Task: estimate the HSEsol result for substitutional indium on the gallium site (site 2 of 2) in TaRh₅Ga₄ in P4/mmm (substituted fraction x = 1/16).
Answer: density of states within about 0.4 eV of the Fermi level 0.282 states/eV per atom

Task: estimate the r2SCAN result for a (010)-oriented surface of In₃BAs₂Sb₂ in Cm (4.2 Å thick layer).
Answer: mean distance to the nearest neighbour 2.363 Å, distance between the film's outermost nuclei 3.278 Å and shortest distance between two atoms 2.012 Å